Simulation summary

ωB97M-V//ωB97X-D3(BJ) run on the gas-phase ligand exchange NbBr5 + SiH2Cl2 → NbHBr4 + SiHBrCl2 (remark: not checked against measurements) finished: ΔrH(298 K) = -2.1 kJ mol⁻¹, ΔrG(100 °C, 1 bar) = -8.9 kJ mol⁻¹, ΔrG(200 °C, 1 bar) = -10.8 kJ mol⁻¹, ΔrG(300 °C, 1 bar) = -12.8 kJ mol⁻¹, ΔrG(400 °C, 1 bar) = -14.8 kJ mol⁻¹